We ran r2SCAN with semicore states on an O atom (bonded to 3 Ga at 1.83 to 1.93 Å) in amorphous InGaZnO4 of low density (4.75 g/cm³) (defect-free, quenched sample 3) (remark: such values missed their lab check; a learned potential made the glass) and found that its nuclear quadrupole coupling constant C_Q of ¹⁷O is 4.86 MHz.